Simulation summary

a-InZnO (In:Zn = 1:5), 19 O atoms (those within 4 Å of the defect) at an O vacancy with one H 3.5 Å away (charge -1; as H on metal; the missing O was bonded to 1 In and 3 Zn; the metals nearest to the vacant site are In at 1.6 Å, Zn at 1.9 Å, Zn at 2.6 Å, Zn at 2.6 Å and Zn at 3.0 Å)
functional: DFT (r2SCAN)
remark: not checked against measurements; a learned potential made the glass; metals trap two of the electrons, and in HSE06 such forms are almost never as stable as charge +1; includes a lasting rearrangement of the glass; without the cell's charged background, about 0.2 eV higher per unit of positive charge
mean initial-state O 1s binding-energy shift (relative to the same atoms without the defect): -0.03 eV

the reaction Si2Cl6* → 2 SiCl3* on Si-terminated NbSi2(10-12) precovered with 6.5 CH3 per nm², 1.53 nm² cell
functional: r²SCAN+rVV10//rev-vdW-DF2
remark: the same calculation in rev-vdW-DF2 missed its lab check on clean surfaces' barriers; the surface itself rearranges; the layer rearranges into a higher form than its reference, and a lower one may exist; may include a further rebuilding of the surface; any barrier to entering the layer is left out; further bonds break past the saddle
energy of the transition state relative to the gas-phase reactant: 1.65 eV

amorphous GeS2, one HF molecule, at one cell's lowest site, centred 3.04 Å from the nearest atom of the undisturbed glass, closest contacts H to S 2.14 Å and F to S 3.04 Å, at rest
functional: r²SCAN+rVV10
remark: a learned potential made the glass
harmonic wavenumber of the guest with the glass held still (highest mode): 3490 cm-1
harmonic wavenumber of the guest with the glass held still (2nd highest mode): 590 cm-1
harmonic wavenumber of the guest with the glass held still (3rd highest mode): 480 cm-1
harmonic wavenumber of the guest with the glass held still (4th highest mode): 150 cm-1
harmonic wavenumber of the guest with the glass held still (5th highest mode): 100 cm-1
harmonic wavenumber of the guest with the glass held still (6th highest mode): 80 cm-1

Si3Ge (P-4m2) doped with bismuth to 3.8×10²⁰ cm⁻³ (1.04% of the silicon sites), ordered alloy host, neutral dopants in a periodic supercell, site with 2 Si and 2 Ge neighbors, lattice fixed at undoped r2SCAN values, C_2v site, without spin-orbit coupling
functional: TASK on r²SCAN geometries
remark: not checked against measurements; another form is close in energy, and other methods may prefer it
energy of the conduction valley at 0.33 of the way from Γ to Z relative to the band edge (undoped host): 0.254 eV
change on doping in the energy of the conduction valley at 0.33 of the way from Γ to Z relative to the band edge: -0.013 eV

amorphous Si2N2O, reaction Si-O + H2S → Si-SH + H-O of one molecule with one Si-O bond, at one 1.64 Å bond picked as typical, with the attacked Si bonded to 1 O and 3 N, and the leaving O to 2 Si at an angle of 133° to the bond
functional: r²SCAN+rVV10
remark: not checked against measurements; a learned potential made the glass; other bonds change too
energy of the molecule beside the bond before it reacts (relative to the free gas and the empty glass): 1.63 eV

bare β-Si3N4 (0001) surface, F atom (in C4F5; bonded to C; F-C 1.29 Å; one of 3 alike) of reacted octafluorocyclobutane (split into C4F5 (on N and Si) and 3 × F (on Si)), coverage 0.67 × 10¹⁴ cm⁻²
functional: PBEsol ΔSCF on r²SCAN+rVV10 geometries
remark: not checked against measurements; the surface is metastable, as it has a lower form; other products may be lower
core-level F 1s binding-energy shift (relative to F bonded to C in gaseous C4F8): -0.80 eV

polar orthorhombic (Pca21) Hf0.5Zr0.5O2 with La on 6.25% of the cation sites and H on 3.12% of the anion sites, stress-free, one quasi-random Hf15Zr15La2O62H2 cell
functional: DFT (r2SCAN)
remark: not checked against measurements
mean optical permittivity: 4.87

substrate-free ZrO2 film 2 cation layers thick, cut parallel to the (110) plane of the tetragonal P42/nmc crystal, planes indexed in a 3.6 Å × 3.6 Å × 5.2 Å cell, no surface passivation, after in-plane cell relaxation, using pre-relaxation areas
functional: r²SCAN+rVV10
remark: not checked against measurements; the film left that phase as it relaxed, and what it became depends on the search
spacing between cation layers 1 and 2 (counted from the surface, mean of both faces): 2.413 Å

Si substituting for Ni at the coincidence interface of NiAl(110) with N-terminated wurtzite AlN(000-1), substituting on the most compressed Ni site, one solute atom per 0.93 nm², matched at 8:11 surface cells, rotated by 12.4°, AlN strained by 3.7% and -2.7%
functional: DFT (r2SCAN)
remark: not checked against measurements; an idealized interface, with no sites tried inside the AlN
segregation energy from a substitutional site in bulk NiAl (negative if bound): -1.57 eV

the reaction Mo((CH3)3CN)2(N(CH3)2)2* → Mo(CH3C(CH2)(CH3)N)((CH3)3CN)(N(CH3)2)2* + H* on Mo(321) precovered with 3.0 N(CH3)2 per nm², 1.67 nm² cell
functional: rev-vdW-DF2
C-H distance in the transition state (breaking bond): 1.48 Å
magnitude of the transition state's imaginary frequency (rigid slab): 1097 cm-1
net Bader charge on the adsorbate in the transition state: -1.83 e
zero-point correction to the forward barrier: -0.07 eV

reaction Ru(acac)2(CO)2* → Ru(acac)2(CO)* + CO* on Al/Ru-terminated RuAl(110), acac: acetylacetonate
functional: RPBE//rev-vdW-DF2
remark: this method puts whole depositions too far uphill
reaction energy (each species adsorbed separately): -1.05 eV

a Ga dangling bond (backed by three N) with added SH near the interface of Al2SiO5 on GaN(0001), 0.8 Å into the GaN from interface 1, the Ga face, (0001), of GaN against Al2SiO5
functional: hybrid DFT (HSE06)
remark: one site in one model; shallow levels aren't counted; a lower structure may be missing; the passivant also bonds to other atoms; a nearby site is lower; a lower state of another sort isn't counted; includes a wider rearrangement of the stack; its depth differs with its charge
stable charge with the Fermi level at the VBM of GaN: 2 e
stable charge with the Fermi level at the CBM of GaN: 0.00 e